crystal; system; theory; remark; result
isolated neutral Lu–Pb atom pair; lowest electronic state found, relative to the separate atoms; scalar-relativistic ωB97M-V; not checked against measurements; "interaction potential at an internuclear distance of 0.45 Å 7709.9 eV; interaction potential at an internuclear distance of 0.5 Å 5405.6 eV; interaction potential at an internuclear distance of 0.6 Å 2761.1 eV; interaction potential at an internuclear distance of 0.7 Å 1527.2 eV; interaction potential at an internuclear distance of 0.8 Å 884.3 eV; interaction potential at an internuclear distance of 0.9 Å 531.2 eV"
an isolated pair of neutral Hf and Hg atoms; lowest electronic state found, relative to the separate atoms; scalar-relativistic Hartree-Fock; "not checked against measurements; lacks spin-orbit coupling, which matters here"; "interaction potential at an internuclear distance of 1.1 Å 200.2 eV; interaction potential at an internuclear distance of 1.2 Å 129.6 eV; interaction potential at an internuclear distance of 1.3 Å 85.53 eV; interaction potential at an internuclear distance of 1.4 Å 57.43 eV; interaction potential at an internuclear distance of 1.5 Å 39.19 eV; interaction potential at an internuclear distance of 1.6 Å 27.13 eV"
isolated neutral Ta–Hg atom pair; lowest electronic state found, relative to the separate atoms; scalar-relativistic CCSD(T); not checked against measurements; "interaction potential at an internuclear distance of 0.9 Å 522.5 eV; interaction potential at an internuclear distance of 1 Å 321.1 eV; interaction potential at an internuclear distance of 1.1 Å 202.3 eV"